Calculations on Sr2CuO2F [R-3m] with r2SCAN yield an ε(0) of 9.5.